DFT results

compound & system & method & remark & result \\
\hline
isolated slab with 3 metal-atom layers built from bulk ferroelectric Pca21 Hf$_{0.5}$Zr$_{0.5}$O$_2$ in the (001) orientation & adsorbate-free, polar along c, Hf and Zr ordered in alternate layers & r2SCAN+rVV10 & not checked against measurements; it may have no barrier to the lower form; only metastable & CN_eff (cation layer 1 from the polarization's positive face) 4.7; CN_eff (cation layer 2 from the polarization's positive face) 6.2; CN_eff (cation layer 3 from the polarization's positive face) 5.0 \\
vacuum-separated ZrO$_2$ (001) slab containing 6 cation planes and constructed from the tetragonal structure (space group P42/nmc) & indexed with a = 3.6 Å, b = 3.6 Å, c = 5.2 Å, coverage of 1 HF per 26 Å² on each surface & r2SCAN+rVV10 & not checked against measurements; the film left that phase as it relaxed, and what it became depends on the search & mean effective coordination number CN_eff for cation plane 1 from the top surface and its counterpart from the bottom surface 6.1; mean effective coordination number CN_eff for cation plane 2 from the top surface and its counterpart from the bottom surface 6.6; mean effective coordination number CN_eff for cation plane 3 from the top surface and its counterpart from the bottom surface 6.7 \\
isolated slab with 8 metal-atom layers built from bulk ferroelectric Pca21 HfO$_2$ in the (110) orientation & polarization along c, NH$_3$ adsorbed on both sides, 1 per side per 36 Å² surface cell & r2SCAN+rVV10 & not checked against measurements & mean effective coordination number CN_eff for cation plane 1 from the top surface and its counterpart from the bottom surface 5.9; mean effective coordination number CN_eff for cation plane 2 from the top surface and its counterpart from the bottom surface 6.55; mean effective coordination number CN_eff for cation plane 3 from the top surface and its counterpart from the bottom surface 6.8; mean effective coordination number CN_eff for cation plane 4 from the top surface and its counterpart from the bottom surface 6.8 \\